DFT results

Compound; Space group; Method; Bulk modulus [GPa]; lab value
Ga3AlSb4; Cm; r²SCAN; 54; -
Ga5PAs4; R3m, no. 160; PET-MAD-S 1.6 (machine-learned potential); 66; -
MgNa4Te2Cl2; I4/mmm, no. 139; PET-OMat-S+D3(BJ) (machine-learned potential); 32; -
TiHf4N5; I4/mmm, no. 139; PBEsol; 282; -
Bi2CdO6; Pmn2_1, no. 31; MACE-MPA-0+D3(BJ) (machine-learned potential); 95; -
CaEu; P-6m2; MACE-MPA-0 (machine-learned potential); 15; -
Si; -; SCAN; 100; bulk modulus 99 GPa (experimental reference value)
BiNiPdSb; P3m1, no. 156; PET-OMat-S (machine-learned potential); 90; -
Cu2NiCo; I-4m2, no. 119; SevenNet-0 (machine-learned potential); 167; -
Sc3Hf3FeTe2; Amm2; MACE-MPA-0 (machine-learned potential); 76; -
cubic HfSrO3; Pm-3m, no. 221; SevenNet-0 (machine-learned potential); 168; -
InAl3As4; P-43m, no. 215; PET-OMAD-S (machine-learned potential); 63; -
Zr2SrBaO6; I-42m, no. 121; PBE; 143; -
SrCaZn4P4; C2/m; PBEsol; 73; -
ZrHfCl8; P2, no. 3; PBE+D3(BJ); 12; -
MoWN2; P3m1, no. 156; PBEsol; 302; -